First-principles data

With r2SCAN meta-GGA, we obtain for Ge impurity at the Σ7 (21-30)[0001] symmetric tilt grain boundary in hexagonal close-packed Ru (Ru substitutional site, 1.1 Å off the boundary plane, 1 solute/0.61 nm²) (remark: this method missed its lab check) a segregation energy from a substitutional site in bulk Ru (negative if bound) of -0.63 eV.

With DFT (PBEsol), we obtain for Zn at the coincidence interface of Ru(0001) with Ti-terminated TiN(111) (one solute atom per 1.01 nm², matched at 16:13 surface cells, rotated by 13.9°, TiN strained by 0.3% and 0.3%) (remark: not checked against measurements; an idealized interface, with no sites tried inside the TiN) a segregation energy from a substitutional site in bulk Ru (negative if bound) (most stable site) of -0.61 eV.

Calculations on interfacial Mo in the Ru(0001)/β-Si3N4(0001) coincidence-lattice supercell (solute in place of Ru, 3.0 Å away from the interface plane, areal density one solute per 1.58 nm², 25:3 cell matching, rotation angle 30°, Si3N4 in-plane strains of 2.6% and 2.6%) with r2SCAN meta-GGA (remark: not checked against measurements; an idealized interface, with no sites tried inside the Si3N4) yield a segregation energy from a substitutional site in bulk Ru (negative if bound) of -0.36 eV.

Calculations on interfacial Cl at coincident Ru(0001)/3C-SiC(111) (Si-terminated) (solute in place of Ru, 0.7 Å away from the interface plane, areal density one solute per 0.76 nm², 4:3 cell matching, rotation angle 30°, SiC in-plane strains of 1.4% and 1.4%) with r2SCAN meta-GGA (remark: not checked against measurements; an idealized interface, with no sites tried inside the SiC) yield a segregation energy from a substitutional site in bulk Ru (negative if bound) of -2.01 eV.

With RPBE, we obtain for W at the coincidence interface of Ru(0001) with Al-terminated α-Al2O3(0001) (1 solute per 0.76 nm², 3:1 surface unit cell match, twist angle 30°, Al2O3 strain -1.6% and -1.6%) (remark: not checked against measurements; an idealized interface, with no sites tried inside the Al2O3; the cell's two interfaces act on each other across the thin layer) a segregation energy from a substitutional site in bulk Ru (negative if bound) (most stable site) of -0.36 eV.